Calculated properties

| formula | space group | case | functional | remark | result |
|---|---|---|---|---|---|
| In7AlP8 | Pmm2 | - | PET-MAD-S 1.6 (machine-learned potential) | - | heat of formation 0.03 eV per atom |
| Ta3N5 | Cmcm | +6.75% shear strain between [001] and [010] | GLLB-SC | - | theoretical band gap Eg 2.60 eV |
| Mg3Sn2ZnO6 | P4mm | at 6 GPa | HSE06+D3 | - | theoretical minimum vertical band gap 2.378 eV |
| Fe2Al3 | P-3m1 | - | MACE-MPA-0 (machine-learned potential) | not the ground state | lowest ω_opt(Γ) (< 0 if imaginary) 141.1 cm^-1 |
| NaInHfF6 | P312 | +2% biaxial strain in the (10-10) plane | hybrid DFT (HSE06) | - | theoretical minimum vertical band gap 5.684 eV; strain energy per atom 0.776 meV per atom; mean in-plane normal stress in the tension-positive convention 0.513 GPa |
| rhombohedral LaGaO3 | - | +3.6% shear strain between [0001] and [1-100] | hybrid DFT (HSE06) | doubtful | orientationally averaged effective hole mass (harmonic average) 1.269 m_e |
| Ag2CoSiTe4 | I-42m | - | PET-OMat-S (machine-learned potential) | - | atomic volume 29.6 A^3/atom |
| NbGa12 | Im-3 | - | BEEF-vdW | - | theoretical band gap Eg 0.00 eV |
| NaTlAs | C2/m | - | DFT-LDA | - | D(E) averaged from about 0.2 eV below to about 0.2 eV above EF 0.373 states/eV per atom |
| GeBi2Se4 | - | atomically thin sheet | GW (G0W0 from r2SCAN) | - | theoretical minimum vertical band gap 1.012 eV |
| Mn4Co3Ni | P4/mmm | - | DFT (PBEsol) | - | theoretical band gap Eg 0.00 eV |
| ZnHgS2 | P3m1 | at 2 GPa | DFT-LDA | - | conduction-band effective mass 0.06 m_e |
| BeCdSi2As4 | I-4 | - | DFT (PBEsol) | doubtful | conduction-band effective mass 0.24 m_e |
| MgLi2SnS4 | I-42m | - | PET-OMAD-S (machine-learned potential) | without LO-TO splitting | maximum zone-center phonon frequency (no LO-TO splitting) 374 cm^-1 |
| K4Li2AlGaP4 | I222 | - | PBE0 | - | theoretical band gap Eg 3.16 eV |
| B2Al2NP3 | P3m1 | -1% uniaxial strain along [11-20] | DFT (PBEsol) | - | atomic volume 13.2 A^3/atom |